First-principles data

- magnesium beryllium arsenide Mg5Be7As8 [P21/m]: HSE06 calculated band gap 1.2 eV
- Li2MnNb2O5 [R3m]: HSE06 calculated band gap 1.8 eV
- magnesium cobalt carbide MgCoC [P42/mmc]: r2SCAN calculated band gap 0.0 eV
- rubidium cerium mercury oxide RbCeHgO3 [C2/m]: r2SCAN calculated band gap 1.6 eV
- magnesium carbide MgC [P42/mnm]: r2SCAN+rVV10 calculated band gap 0.0 eV
- chalcopyrite lithium gallium telluride: r2SCANh calculated band gap 2.6 eV [experimental value: band gap = 2.31 eV (chalcopyrite)]
- Na4Mn2Sc3RhO10 [Cm]: r2SCAN calculated band gap 0.0 eV
- iridium molybdenum telluride IrMo3Te5 [Pmc21]: r2SCAN+rVV10 calculated band gap 0.0 eV
- CsMn4AsS3 [P42/m]: HSE06 calculated band gap 2.3 eV
- Cd4SiAs2Te3 [C2]: HSE06 with spin-orbit coupling calculated band gap 1.1 eV
- potassium yttrium pyrophosphate (KYP2O7) [P21/c]: HSE06 calculated band gap 7.0 eV
- niobium molybdenum oxide Nb2MoO6 [P21/m]: HSE06 calculated band gap 1.0 eV